First-principles data

compound & symmetry & theory & energy of formation [eV per atom] \\
\hline
SrCa$_{7}$Sn$_{16}$O$_{40}$ & Fmm2 & DFT-HSE06 & -1.98 \\
KBiS2 & R-3m & r2SCAN+rVV10 & -0.95 \\
Hf$_{4}$N$_{3}$ & R3m & r2SCAN+rVV10 & -1.72 \\
AgCuZnSiTe4 & I-4 & DFT-HSE06 & -0.31 \\
YCoC$_{2}$ & Amm2 & DFT-r2SCAN & -0.38 \\
Heusler Pd2MnSb & Fm-3m & DFT-r2SCAN & -0.45 \\
Gd$_{24}$BiGa$_{7}$O$_{48}$ & Cm & DFT-r2SCAN & -3.30 \\
YRu$_{2}$ & P6$_{3}$/mmc & DFT-PBEsol & -0.28 \\